First-principles data

r2SCAN+rVV10 on r2SCAN geometries gives cleavage along the (311) plane of Cu (space group Fm-3m) (cleaved between atomic layers spaced 1.08 Å apart) (remark: not checked against measurements) a relaxed work of separation W_sep in the 1×1 surface cell (both surfaces combined) of 4.30 J/m^2, a rigid W_sep (both faces together, unrelaxed) of 4.42 J/m^2 and a σ_max of the rigid traction–separation curve (estimated at the r²SCAN peak position) of 24.5 GPa.